1. HfAg3S4 (P-43m): r2SCAN meta-GGA ΔHf -0.61 eV atom⁻¹
2. Cd2Mg2SeTe3 (R3m): PET-OMAD-S (machine-learned potential) Voigt–Reuss–Hill shear modulus 11.35 GPa, aggregate Young's modulus Y (VRH) 31.06 GPa, elastic stiffness constant C11 57.88 GPa, elastic stiffness constant C12 31.38 GPa, elastic stiffness constant C13 28.10 GPa, elastic stiffness constant C33 64.22 GPa
3. TiVC2 (P63/mmc): rSCAN mean density of states in a window of roughly ±0.2 eV centred on EF 0.648 states/eV per atom
4. BaSr2ZnTe4 (P2/m): r2SCAN meta-GGA directional harmonic mean hole mass ⟨1/mh*⟩⁻¹ 0.362 mₑ
5. CaCuO2 (C2/m), lattice fixed to that of CaAuO2: vdW-DF2 largest normal-mode wavenumber at the simulation cell's Brillouin-zone center 461.5 cm⁻¹
6. RbBeP (P-6m2): r2SCAN meta-GGA effective mass of electrons 0.34 mₑ
7. TaTi2Ru3 (P4/mmm): HSE06 hybrid DFT (remark: without LO-TO splitting) highest-frequency Γ mode without LO–TO splitting 330 cm⁻¹
8. PdIn (R-3m): WC mean atomic volume 17.5 Å³ per atom